| formula | case | method | remark | segregation energy from an interstitial site in bulk Cu (negative if bound) (most stable site) [eV] |
|---|---|---|---|---|
| O at the fcc Cu Σ5 (310)[001] symmetric tilt GB | solute concentration at the boundary of 1 atom/0.81 nm² | DFT (PBEsol) | the same calculation in r2SCAN missed its lab check | -1.04 |